DFT results

DFT (r2SCAN) gives the recoil ejection of H from the surface of clean Ge(100)-p(2×2) buckled-dimer surface after addition of 1.6 HF per nm² (hydrogen at a depth of 0.15 Å from the slab's highest atom, attached through 1 H–Ge bond, recoiling perpendicularly outward, 0 K, 1.28 nm² cell) a length of its H-Ge bond to the surface (before the kick) of 1.54 Å and a Bader charge of the kicked H (before the kick) of -0.25 e.